Computed values

Compound; Symmetry; System; Theory; Remark; Result; experiment
C1 Nb2 Zn1; P6_3/mmc, No. 194; biaxial ε∥ = -1%, (10-10) plane; HSE06; -; volume 14.3 Å³ per atom; -
Pd1 Pt3 Zn4; P4/mmm, No. 123; -; r²SCAN+D3(BJ)-ATM+SOC; -; volume 14.0 Å³ per atom; -
B1 Bi1 Ca1 S4; C2/m, No. 12; -; rev-vdW-DF2; -; volume 23.1 Å³ per atom; -
Cl4 Cs1 I1 Rb4; Imm2, No. 44; -; optB88-vdW; doubtful: it includes the strain energy of another functional's geometry; formation energy -2.12 eV per atom; -
ZrAuAg2; Pmm2; -; HSEsol+SOC; -; calculated band gap 0.00 eV; -
Al2 Pd1 Pt1; Fm-3m, No. 225; -; r2SCAN; -; "lattice constant a 6.114 Å; density 10.33 g/cm³; mean distance to the nearest neighbour 2.647 Å"; -
2H-SnS2; P-3m1; -1.6% biaxial strain in the (10-10) plane; r²SCAN+D3(BJ); -; calculated band gap 1.64 eV; unstrained SnS2 (P-3m1): band gap 2.17 eV
Mg2 S5 Te1 Zn4; P3, No. 143; -; r2SCAN; -; volume 22.0 Å³ per atom; -
zirconium(IV) fluoride (ZrF4); Fdd2, No. 43; -; PBEsol; doubtful; lattice constant c 6.057 Å; -
Hg1 Mg2 O6 Zn3; C2, No. 5; -; BEEF-vdW; -; electron effective mass 0.18 electron masses; -
ZnGa2O4; Cmcm; -; r²SCAN+D3(BJ)-ATM; -; electron effective mass 0.23 electron masses; -
ordered InSe0.75S0.25; R3m, No. 160; uniaxial strain ∥ [11-20]: +1%, transverse dimensions constant; MACE-MPA-0+D3(BJ) (machine-learned potential); -; "energy relative to the unstrained cell 0.615 meV/atom; uniaxial stress, positive in tension 0.667 GPa"; -